formula, system, functional, remark, result
gaseous AlMe2(StBu), name: (tert-butanethiolato)dimethylaluminium, PBE0-D3(BJ)//ωB97X-D3(BJ), not checked against measurements, vertical ionization potential 8.65 eV; AIE 8.08 eV; adiabatic electron affinity (AEA) 0.25 eV; anion vertical detachment energy 1.20 eV
gaseous SiH3(NMe2), name: (dimethylamino)silane, PBE0-D3(BJ)//ωB97X-D3(BJ), not checked against measurements, vertical ionization potential 8.37 eV; AIE 7.92 eV
gaseous Co(CO)2, name: dicarbonylcobalt, ωB97M-V//ωB97X-D3(BJ), -, vertical ionization potential 6.95 eV
gaseous ZrHCl2, name: dichlorohydridozirconium, B2GP-PLYP-D3(BJ)//ωB97X-D3(BJ), not checked against measurements, vertical ionization potential 8.00 eV; AIE 7.63 eV; vertical electron affinity 1.04 eV
gaseous Ge(SiCl3)Cl3, name: trichloro(trichlorosilyl)germane, PBE0-D3(BJ)//ωB97X-D3(BJ), -, vertical ionization potential 10.42 eV
gaseous IrHCl2, name: dichlorohydridoiridium, CCSD(T)//ωB97X-D3(BJ), not checked against measurements, vertical ionization potential 9.77 eV; AIE 9.73 eV; vertical electron affinity 2.81 eV; adiabatic electron affinity (AEA) 2.97 eV; anion vertical detachment energy 3.16 eV
gaseous SnH3Me, name: trihydrido(methyl)tin, B2GP-PLYP-D3(BJ)//ωB97X-D3(BJ), not checked against measurements, vertical ionization potential 10.58 eV; AIE 9.44 eV
gaseous SiH3(hmds), name: (bis(trimethylsilyl)amino)silane, B2GP-PLYP-D3(BJ)//ωB97X-D3(BJ), not checked against measurements, vertical ionization potential 8.88 eV; AIE 8.34 eV
gaseous Cl2, name: chlorine, B2GP-PLYP-D3(BJ)//ωB97X-D3(BJ), -, vertical ionization potential 11.40 eV; AIE 11.32 eV; adiabatic electron affinity (AEA) 2.54 eV
gaseous BCl2(AsH3), name: (arsine)dichloroboron, CCSD(T)//ωB97X-D3(BJ), not checked against measurements, vertical ionization potential 6.50 eV; AIE 5.94 eV; vertical electron affinity 0.36 eV; adiabatic electron affinity (AEA) 1.29 eV; anion vertical detachment energy 2.21 eV
gaseous HfOCl2, name: dichlorooxohafnium, CCSD(T)//ωB97X-D3(BJ), not checked against measurements, vertical ionization potential 11.28 eV; AIE 10.46 eV; vertical electron affinity 2.05 eV; adiabatic electron affinity (AEA) 2.17 eV; anion vertical detachment energy 2.26 eV
gaseous Ga(OMe)2, name: dimethoxogallium, B2GP-PLYP-D3(BJ)//ωB97X-D3(BJ), not checked against measurements, vertical ionization potential 8.21 eV; AIE 7.31 eV; vertical electron affinity 1.55 eV; adiabatic electron affinity (AEA) 2.14 eV; anion vertical detachment energy 2.60 eV
gaseous OsF3, name: osmium trifluoride, PBE0-D3(BJ)//ωB97X-D3(BJ), not checked against measurements, vertical ionization potential 10.31 eV; AIE 9.66 eV; vertical electron affinity 2.16 eV; adiabatic electron affinity (AEA) 2.53 eV
gaseous GeCl2(py), name: dichloro(pyridine)germanium, r2SCAN-D4//ωB97X-D3(BJ), not checked against measurements, vertical ionization potential 8.57 eV; AIE 7.90 eV; vertical electron affinity 0.69 eV; adiabatic electron affinity (AEA) 1.20 eV; anion vertical detachment energy 1.50 eV
gaseous B(CF3), name: (trifluoromethyl)boron, CCSD(T)//ωB97X-D3(BJ), -, vertical ionization potential 10.54 eV; AIE 10.29 eV
gaseous VI2, name: vanadium diiodide, CCSD(T)//ωB97X-D3(BJ), not checked against measurements; a large triples correction, vertical ionization potential 8.85 eV
gaseous Hf(OMe)3, name: trimethoxohafnium, r2SCAN-D4//ωB97X-D3(BJ), not checked against measurements, vertical ionization potential 6.34 eV; AIE 5.99 eV; vertical electron affinity 0.19 eV; adiabatic electron affinity (AEA) 0.22 eV; anion vertical detachment energy 0.26 eV
gaseous WO2(OiPr)2, name: diisopropoxodioxotungsten, ωB97M-V//ωB97X-D3(BJ), not checked against measurements, vertical ionization potential 10.34 eV; AIE 9.73 eV; adiabatic electron affinity (AEA) 0.95 eV; anion vertical detachment energy 2.24 eV
gaseous PtI3, name: platinum triiodide, B2GP-PLYP-D3(BJ)//ωB97X-D3(BJ), not checked against measurements, vertical ionization potential 8.52 eV; adiabatic electron affinity (AEA) 3.76 eV
gaseous RhMe(CO)3, name: tricarbonyl(methyl)rhodium, ωB97M-V//ωB97X-D3(BJ), not checked against measurements, vertical ionization potential 8.34 eV; AIE 8.05 eV; vertical electron affinity 0.68 eV; adiabatic electron affinity (AEA) 0.84 eV; anion vertical detachment energy 1.05 eV
gaseous WI6, name: tungsten hexaiodide, ωB97M-V//ωB97X-D3(BJ), not checked against measurements; the neutral has a lower form, vertical ionization potential 8.61 eV
gaseous SiH2(PMe3), name: dihydrido(trimethylphosphine)silicon, r2SCAN-D4//ωB97X-D3(BJ), not checked against measurements, vertical ionization potential 7.17 eV; AIE 6.47 eV
gaseous SbEt3, name: triethylantimony, PBE0-D3(BJ)//ωB97X-D3(BJ), not checked against measurements, vertical ionization potential 7.91 eV; AIE 7.43 eV
gaseous VS2, name: vanadium disulfide, ωB97M-V//ωB97X-D3(BJ), not checked against measurements; the double hybrid and the other functionals disagree; spin-contaminated, vertical ionization potential 8.82 eV
gaseous Si(vinyl)F, name: fluoro(vinyl)silicon, B2GP-PLYP-D3(BJ)//ωB97X-D3(BJ), not checked against measurements, vertical ionization potential 9.01 eV; AIE 8.63 eV; vertical electron affinity 0.40 eV; adiabatic electron affinity (AEA) 0.67 eV; anion vertical detachment energy 0.79 eV
gaseous Nb(NtBu)F, name: (tert-butylimido)fluoroniobium, ωB97M-V//ωB97X-D3(BJ), not checked against measurements, vertical ionization potential 7.03 eV; AIE 6.82 eV
gaseous Mo(CO)2(NH3), name: amminedicarbonylmolybdenum, PBE0-D3(BJ)//ωB97X-D3(BJ), not checked against measurements; a ground state's spin is unsure, vertical ionization potential 6.63 eV; AIE 6.30 eV; vertical electron affinity 0.69 eV; adiabatic electron affinity (AEA) 0.76 eV
gaseous SiS, name: silicon monosulfide, PBE0-D3(BJ)//ωB97X-D3(BJ), -, vertical ionization potential 10.39 eV; AIE 10.28 eV
gaseous MnBr2, name: manganese dibromide, B2GP-PLYP-D3(BJ)//ωB97X-D3(BJ), not checked against measurements, vertical ionization potential 10.24 eV; AIE 10.32 eV
gaseous ZrCp(NMe2), name: (cyclopentadienyl)(dimethylamido)zirconium, PBE0-D3(BJ)//ωB97X-D3(BJ), not checked against measurements, vertical ionization potential 5.53 eV; first adiabatic ionization energy (cation relaxes to a rearranged structure) 5.19 eV; vertical electron affinity 0.25 eV
gaseous ZrCl(OH)3, name: chlorotrihydroxozirconium, r2SCAN-D4//ωB97X-D3(BJ), not checked against measurements, vertical ionization potential 10.36 eV
gaseous In(OSiH3), name: (siloxo)indium, ωB97M-V//ωB97X-D3(BJ), not checked against measurements, vertical ionization potential 9.82 eV; AIE 9.32 eV; vertical electron affinity 0.20 eV; adiabatic electron affinity (AEA) 0.32 eV; anion vertical detachment energy 0.46 eV